Simulation summary

[ωB97M-V//r²SCAN+rVV10] amorphous SiO2 surface with an OH density of 4.1 nm⁻², reaction MoOF4 → MoOF3* + F* (opening one of the surface's Si-O bonds), 1.45 nm² of surface per supercell (remark: r2SCAN+rVV10 missed its lab check on barriers; one patch of a glass that a learned potential made; the slab has a lower form): energy barrier with respect to the adsorbed state = 0.79 eV, energy of the transition state with respect to the separated reactants = -0.24 eV
[RPBE//r²SCAN+rVV10] chlorine-terminated Si(001)-2×1 surface, reaction Ge (second layer) + Si (top layer) → Ge (top layer) + Si (second layer) (direct exchange between the top two layers; the two bonded atoms swap places directly, with no adatom or vacancy to help), slab model with a 2.36 nm² lateral cell (remark: not checked against measurements): activation energy E_a = 3.25 eV, E_a,rev = 2.97 eV
[HSE06-D3(BJ)//r²SCAN+rVV10 with a ωB97M-V cluster correction] Cl-covered Si(001)-(2×1) with rebonded SB step edges, apart from the reacting sites, reaction Cl* + H* → HCl(g) (recombinative desorption) at two neighbouring rebonded atoms at a step's foot (Si-Cl and Si-H), slab model with a 4.73 nm² lateral cell (remark: r2SCAN+rVV10 missed its lab check on barriers; the saddle may be that of another motion): activation energy E_a = 2.97 eV, reverse barrier from the adsorbed products = 0.05 eV
[ωB97M-V//r²SCAN+rVV10] hydroxylated wurtzite ZnO(0001) (5.6 bridging OH nm⁻²), reaction O-H* + SnMe4 → O-SnMe3* + CH4 (first ligand exchange), slab model with a 1.08 nm² lateral cell (remark: r2SCAN+rVV10 missed its lab check on barriers; the polar slab has an unscreened field): activation energy with respect to the adsorbed reactant = 0.76 eV, E_TS − E(separated reactants) = 0.13 eV, reverse barrier from the adsorbed products = 1.31 eV, energetic span δE, max(E_j − E_i) with state j after state i, desorption included = 0.76 eV